Within DFT-PBEsol, Al3PtTa2 (space group No. 166) is found to have a lowest zone-center optical phonon frequency (negative if imaginary) of 89.39 cm^-1, an ab-plane electron-phonon resistivity at room temperature of 21.94 uOhm cm, a ρ_ph(300 K) along c of 16.06 uOhm cm, an EPC constant λ of 0.249 and an electron MFP at room temperature of 8.482 nm.
Within rev-vdW-DF2, MoWS3Se (space group No. 156) is found to have a lowest zone-center optical phonon frequency (negative if imaginary) of 27.97 cm^-1.
TiZrTe4 (space group No. 10) (-1% uniaxial deformation along [001]) was studied in r2SCAN+D3(BJ), where its lowest zone-center optical phonon frequency (negative if imaginary) equals 76.92 cm^-1.
Within DFT-PBEsol, MnAuO2 (space group No. 12) (remark: not the ground state) is found to have a lowest zone-center optical phonon frequency (negative if imaginary) of 98.96 cm^-1.